DFT results

Crystal; Symmetry; System; Functional; Remark; top zone-centre optical mode [1/cm]
RbK3Zn2As2H2; Pm; -1.2% uniaxial strain along [001]; PBEsol; without LO-TO splitting; 1302